r²SCAN+rVV10 predicts that a surface Si atom (bonded to 3 O, and to C of the adsorbate; 1.3 Å below the adsorbate-free surface's top heavy atom) beside reacted CF2 (inserted into a surface Si-O bond) on dried non-crystalline SiO2 with strained, surface-exposed Si and free OH at an areal density of 1.4 nm⁻² (coverage 0.69 per nm²) (remark: one small patch, and a learned potential made the glass; the surface is metastable, as it has a lower form; other products may be lower) has a shortest Si–O bond length of 1.63 Å, a largest bonded Si–O distance of 1.66 Å and a silicon–carbon bond distance to the adsorbate of 1.93 Å.